First-principles data

| compound | case | functional | C-H distance in the transition state (breaking bond) [Å] | magnitude of the transition state's imaginary frequency (rigid slab) [cm-1] | net Bader charge on the adsorbate in the transition state [e] | zero-point correction to the forward barrier [eV] |
|---|---|---|---|---|---|---|
| the reaction CH3CH2I* → CH2CH2I* + H* on Ir(111) precovered with 11.6 F per nm² | 1.03 nm² cell | rev-vdW-DF2 | 1.57 | 767 | 0.82 | -0.14 |
| loss of one H atom from adsorbed Rh(CH$_2$CHCH$_2$)$_3$ to the Rh(111) surface, leaving Rh(CH$_2$CHCH$_2$)$_2$(CH$_2$CHCH)* and H*, at a CO precoverage of 7.6 per nm² | 1.57 nm² of surface per periodic cell | rev-vdW-DF2 | 1.62 | 790 | 0.66 | -0.18 |